First-principles data

When an oxygen-for-nitrogen substitution complexed with a carbon-for-boron substitution (ON–CB) in c-boron nitride (charge +1, spin 1/2, about C3v symmetry, nucleus: N with 4 B at 1.54 to 1.56 Å, 3.72 Å from the atom with the most spin, mean of 3 alike) is calculated with DFT-HSE06, the principal ¹⁴N hyperfine value (smallest in size) is 3.68 MHz, the principal ¹⁴N hyperfine value (middle in size) is 3.69 MHz, the principal ¹⁴N hyperfine value (largest in size) is 5.08 MHz and the core-polarization part of the isotropic ¹⁴N hyperfine coupling is -0.29 MHz.

When Ca on Al's site next to Ge on Al's site in wurtzite AlN [P63mc] (charge -1, spin 1/2, about C1 symmetry, nucleus: N with 3 Al at 1.88 to 1.90 Å and 1 Ge at 2.00 Å, 2.0 Å from the atom with the most spin) is calculated with DFT-HSE06 (remark: this charge is never the stable one), the principal ¹⁴N hyperfine value (smallest in size) is 67.1 MHz, the principal ¹⁴N hyperfine value (middle in size) is 67.3 MHz, the principal ¹⁴N hyperfine value (largest in size) is 85.9 MHz and the core-polarization part of the isotropic ¹⁴N hyperfine coupling is -5.09 MHz.

When a phosphorus-for-silicon substitution complexed with a fluorine-for-oxygen substitution (PSi–FO) in disilicon dinitride oxide [Cmc2₁] (charge +1, spin 1/2, about C1 symmetry, nucleus: N with 1 P at 1.64 Å and 2 Si at 1.76 to 1.77 Å, 1.64 Å from the atom with the most spin) is calculated with DFT-HSE06, the principal ¹⁴N hyperfine value (smallest in size) is 9.55 MHz, the principal ¹⁴N hyperfine value (middle in size) is 9.88 MHz, the principal ¹⁴N hyperfine value (largest in size) is 26.7 MHz and the core-polarization part of the isotropic ¹⁴N hyperfine coupling is -5.17 MHz.

When a lithium-for-gallium substitution complexed with a fluorine-for-nitrogen substitution (LiGa–FN) in wurtzite gallium nitride [P6₃mc] (charge +1, spin 1/2, about Cs symmetry, nucleus: N with 4 Ga at 1.94 to 1.95 Å, 3.0 Å from the atom with the most spin) is calculated with DFT-HSE06, the principal ¹⁴N hyperfine value (smallest in size) is 0.73 MHz, the principal ¹⁴N hyperfine value (middle in size) is 0.77 MHz, the principal ¹⁴N hyperfine value (largest in size) is 9.07 MHz and the core-polarization part of the isotropic ¹⁴N hyperfine coupling is -2.69 MHz.